{"compound": "SiO2", "space_group": "I-4", "method": "HSE06@PBE", "calculated band-gap energy [eV]": 7.43, "observed": "SiO2 (phase not stated): band gap 9.0 eV (300 K)"}
{"compound": "2H-zinc(II) sulfide", "method": "PBE0", "calculated band-gap energy [eV]": 4.04, "observed": "band gap 3.91 eV (2H, 2 K, gap at Gamma)"}
{"compound": "zinc-blende CdTe", "space_group": "F-43m", "system": "(110) surface, 9.1 Å film", "method": "HSE06@PBE", "calculated band-gap energy [eV]": 2.22, "observed": "bulk CdTe (zincblende, F-43m): band gap 1.4 eV"}
{"compound": "In2SeS", "space_group": "R3m", "system": "sheet, 4 layers", "method": "HSE06@PBE", "calculated band-gap energy [eV]": 1.28}
{"compound": "Cs2Li2BrCl3", "space_group": "No. 115", "method": "GW (G0W0 from PBEsol)", "calculated band-gap energy [eV]": 6.88}
{"compound": "HgZn2S2Se", "space_group": "Imm2", "system": "(100) surface, 5.9 Å film", "method": "HSE06@PBE", "calculated band-gap energy [eV]": 2.65}
{"compound": "In2Ga2PAs3", "space_group": "No. 25", "method": "DFT-PBE", "calculated band-gap energy [eV]": 0.00}
{"compound": "WPt", "space_group": "No. 51", "method": "rev-vdW-DF2", "calculated band-gap energy [eV]": 0.00}
{"compound": "GaAlPSb", "system": "thin film exposing the (11-20) face, approximately 8 Å thick, indexed in the unit cell of the ordered structure", "method": "HSE06@PBE", "calculated band-gap energy [eV]": 1.74}
{"compound": "4H-SiC", "space_group": "P63mc", "system": "(10-10) surface, 5.4 Å film, hydrogen-capped", "method": "PW91", "calculated band-gap energy [eV]": 3.19, "observed": "bulk SiC (4H, P63mc): band gap 3.26 eV (below 5 K)"}
{"compound": "ordered Hg0.5Zn0.5Te", "space_group": "No. 160", "system": "(11-20) face, t_film = 4.4 Å", "method": "DFT-HSE06", "calculated band-gap energy [eV]": 2.48}
{"compound": "double perovskite Cs2AgInF6", "space_group": "Fm-3m", "method": "HSE06@PBE", "calculated band-gap energy [eV]": 4.08}